DFT results

Crystal	Space group	System	Functional	Remark	Result
tetragonal barium yttrium tantalate	-	mobile holes (h⁺)	HSE06 + SOC	-	Seebeck coefficient at 300 K (doping 1e+18 per cm³) 766 μV/K; Seebeck coefficient at 300 K (doping 1e+19 per cm³) 568 μV/K; Seebeck coefficient at 300 K (doping 1e+20 per cm³) 370 μV/K; Seebeck coefficient at 300 K (doping 1e+21 per cm³) 175 μV/K
BaAu2GeSe2S2	C2	-	r2SCAN and r2SCAN+rVV10	-	static dielectric constant 12.6
InGeTe3	P-31m	-	r2SCAN+rVV10 and r2SCAN	-	strongest infrared line 108 cm-1; strongest infrared line's intensity 336 km/mol; total infrared intensity 765 km/mol; highest polar longitudinal frequency 241 cm-1
SrBiNbO6	P-31c	-	r2SCAN	-	highest polar longitudinal frequency 644 cm-1
Hf3Te2	I4/mmm	-	r2SCAN+rVV10	-	thermal expansion at 300 K (a) 9.3 ppm/K; thermal expansion at 300 K (b) 9.3 ppm/K; thermal expansion at 300 K (c) 11.7 ppm/K
Ba2ZnN2	I4/mmm	mobile holes (h⁺)	r2SCAN + SOC	The undoped crystal's own electrons and holes change the coefficient by 10 μV/K or more up to 10¹⁸ per cm³ at 600 K and up to 10¹⁹ at 900 K, and the second set's often at heavier doping and lower temperature too. Those values, of which some even have their sign reversed, hang on the gap, and on giving electrons and holes the same relaxation time. r2SCAN usually makes a gap too narrow. HSE06 gives these bands a gap of 1.21 eV	Seebeck coefficient at 600 K (doping 1e+18 per cm³) 614 μV/K; Seebeck coefficient at 600 K (doping 1e+19 per cm³) 521 μV/K; Seebeck coefficient at 600 K (doping 1e+20 per cm³) 333 μV/K; Seebeck coefficient at 600 K (doping 1e+21 per cm³) 172 μV/K
IrPSe	Pca21	-	r2SCAN	-	rms displacement at 298 K (Se, a) 0.054 Å; rms displacement at 298 K (Se, b) 0.054 Å; rms displacement at 298 K (Se, c) 0.054 Å
Sr3In2P4	Pnnm	mobile holes (h⁺)	HSE06 + SOC	-	Seebeck coefficient at 900 K (doping 1e+18 per cm³) 642 μV/K; Seebeck coefficient at 900 K (doping 1e+19 per cm³) 445 μV/K; Seebeck coefficient at 900 K (doping 1e+20 per cm³) 256 μV/K; Seebeck coefficient at 900 K (doping 1e+21 per cm³) 106 μV/K
SrMn2F6	C2/m	-	HSE06	-	electronic permittivity 2.06; refractive index 1.44; birefringence 0.018; reflectance below the gap 0.032; electronic polarisability 8.90 Å³ per formula unit
Dy3BeCrS7	P63	-	r2SCAN and HSE06	-	elastic constant (C11) 111 GPa; elastic constant (C12) 27.4 GPa; elastic constant (C13) 40.6 GPa; elastic constant (C33) 128 GPa; elastic constant (C44) 46.7 GPa
LiNdP4O12 (neodymium lithium tetraphosphate)	C2/c	calculated at 300 K	r2SCAN	-	lattice thermal conductivity within one 100 nm grain (a) 2.3 W/(m K); lattice thermal conductivity within one 100 nm grain (b) 2.5 W/(m K); lattice thermal conductivity within one 100 nm grain (c) 2.0 W/(m K)
BaAgAuSiTe4	C2	-	HSE06 + SOC	-	undoped Seebeck coefficient (third, 300 K) -246 μV/K; undoped Seebeck coefficient (third, 600 K) -122 μV/K; undoped Seebeck coefficient (third, 900 K) -79 μV/K